| Crystal | System | Method | Remark | Infrared intensity (per cell, field normal to the surface) [km/mol] |
|---|---|---|---|---|
| amorphous SiO2 with 4.1 OH per nm² | band of the O-H stretch of hydrogen-bonded OH bonded to Si (the lower in wavenumber of 2 such; one mode per cell) at the reacting site after the step O-H* + O-Hf(OH)3* → (O)2Hf(OH)2* + H2O (earlier: HfCl4 binds at O-H and loses Cl as HCl, then H2O replaces the grafted group's Cl with OH, releasing HCl (three times)), 1.5 nm² cell | r2SCAN+rVV10 | not checked against measurements; one small patch, and a learned potential made the glass; the product may have lower forms | 290 |
| β-phase Si3N4 (0001) surface with areal densities of 6.0 NH2/nm² and 6.0 NH/nm² | band of the N-H stretch of hydrogen-bonded NH2 bonded to Hf and Si (one mode per cell) at the reacting site after the step N-H* + HfBr4 → N-HfBr3* + HBr, simulation cell of 1.5 nm² | PBEsol | not checked against measurements; the product may have lower forms | 21 |
| Si(001)-(2×1):H surface (termination intact outside the sites involved) | band of the Si-Ge stretch of GeH3 bonded to Si (mixed with the motion of the slab's own bonds; 2 modes per cell) at the reacting site after the step Ge2H6(g) → GeH3* + GeH3* (at the two atoms of one dimer (bare Si and bare Si)), simulation cell of 2.4 nm² | r2SCAN+rVV10 | not checked against measurements; the product may have lower forms; less sure, as it couples to atoms that were held | 0.0 |
| amorphous InGaZnO4 slab bearing 6.9 OH per square nanometer of surface | band of the bend of OH bonded to Ga and In (mixed with the bend of OH bonded to two Zn; the 3rd highest in wavenumber of 4 such; one mode per cell) at the reacting site before the step O-H* + MoO2Cl2 → O-MoO2Cl* + HCl, simulation cell of 1.2 nm² | r2SCAN+rVV10 | not checked against measurements; one small patch, and a learned potential made the glass | 2.0 |